Q: What does r2SCAN give for Al2O6Se (space group Pnnm)?
A: The average volume per atom is 9 Å³/atom.

Task: estimate the r2SCAN+rVV10 result for CrS3Si (space group P-31m).
Answer: phonon MFP at 50% of cumulative κL at 300 K from the Boltzmann transport equation with r2SCAN 132.2 nm and four-phonon contribution to the total scattering rate of heat-carrying phonons at 300 K (BTE, r2SCAN) 4.2 %

Q: What does r2SCAN+rVV10 give for K2TlBi (space group Fm-3m)?
A: The formation enthalpy is -0.3 eV/atom.

Task: estimate the Boltzmann equation in r2SCAN result for ordered Hf0.25Ti0.75O2 (space group P-1).
Answer: off-diagonal fraction κOD/κL at 300 K (BTE, r2SCAN) 22.66 %, lattice thermal conductivity anisotropy ratio κ_max/κ_min at 300 K (BTE, r2SCAN) 1.21, lowest directional κL at 300 K (r2SCAN, phonon BTE) 3.46 W/(m K), mean relative spectral width of the phonon modes at 300 K from Boltzmann transport theory at the r²SCAN level 3.06 %, κl,avg (300 K, phonon BTE, r2SCAN) 3.92 W/(m K) and isotropically averaged lattice contribution to the thermal conductivity for a crystallite size of 20 nm at 300 K (DFT, r2SCAN) 2.6 W/(m K)

Task: estimate the r2SCAN result for the RuTcY(011) surface (space group Imma).
Answer: work function φ 2.6 eV

Task: estimate the r2SCAN result for F6SnTi (space group P1).
Answer: formation enthalpy -3.2 eV/atom

Task: estimate the HSE06 result for Li4N2O2U (space group Im-3m).
Answer: average volume per atom 12 Å³/atom

Task: estimate the HSE06 result for chalcopyrite Ga0.5Al0.5N.
Answer: calculated Eg^dir 4.23 eV

Q: What does r2SCAN+U+rVV10 give for AlGaNiO4 (space group Imma)?
A: The bulk modulus K is 223 GPa.

Q: What does r2SCAN give for Be2GeO4 (space group I-42d)?
A: The calculated band gap is 4.6 eV.

Task: estimate the r2SCAN+rVV10 result for HgPtO2 (space group C2/m).
Answer: formation enthalpy -0.4 eV/atom

Q: What does B3LYP give for AlC2N4Na (space group Pnnm)?
A: The average volume per atom is 11 Å³/atom.

Q: What does strained cells' levels (r2SCAN, without spin-orbit coupling) give for Ga2GeS (space group I-42d) (temperature: 900, bands: hse06, carriers: holes, doping: 19)?
A: The deformation potential E_def of the valence band is 1.2 eV.

Q: What does r2SCAN+rVV10 give for YNbO4 (space group P2/c)?
A: The formation enthalpy is -3.5 eV/atom.

Task: estimate the Boltzmann equation in the hybrid HSE06 result for MgO2V (space group R-3m) (temperature: 300) (remark: without scattering by spins).
Answer: directionally averaged HSE06 κL at 300 K 35.0 W/(m K), lowest principal lattice thermal conductivity (LTC) at 300 K from an HSE06 phonon BTE calculation 28.67 W/(m K) and κph anisotropy ratio (max/min, 300 K, HSE06-BTE) 1.33

Q: What does HSE06 give for BaMg2P2 (space group P-3m1)?
A: The calculated band gap is 1.8 eV.

Q: What does r2SCAN give for BiCuS (space group P1)?
A: The hyperbolic bandwidth is 0.00 eV, the chroma C* is 2, the color coordinate L* is 73, the color coordinate a* is 1, the b* value is 2 and the flat-surface solar absorptance is 57 %.

Task: estimate the TASK result for BeCa2N2 (space group I4/mmm).
Answer: calculated smallest vertical gap minus fundamental gap at the TASK level 0.04 eV

Task: estimate the an optimally tuned hybrid (PBE-based) result for AlSe3Tl (space group Cc).
Answer: tuned fraction of short-range exact exchange 30.0 % and position variance ⟨r²⟩ − ⟨r⟩² of the tuning Wannier function 2.59 Å²

Q: What does r2SCAN give for the MgCu2-type BaPd2(111) surface?
A: The γ_surf is 0.8 J/m².

Q: What does r2SCAN give for Ba4Bi2O12TaY (space group P2/m)?
A: The formation energy ΔEcp relative to the most competing phases is 12 meV/atom.

Q: What does DD-r2SCANH with spin-orbit coupling give for wurtzite lithium bromide (space group P63mc)?
A: The minimum direct energy gap less the fundamental gap with the dielectric-dependent hybrid DD-r²SCANH is 0.00 eV.

Q: What does r2SCAN give for the (310) surface plane of PbO2 (lead dioxide) (space group I4/m)?
A: The γ_surf is 0.6 J/m².

Q: What does r2SCAN+rVV10 give for Pd2S6Sn (space group P-3m1)?
A: The bulk modulus K is 42 GPa.